First-principles data

| crystal | symmetry | case | functional | magnetic moment per atom [μ_B/atom] |
|---|---|---|---|---|
| monoclinic Ti2VSe6 | C2/m, No. 12 | two-dimensional structure, number of layers: 1 | HISS | 0.17 |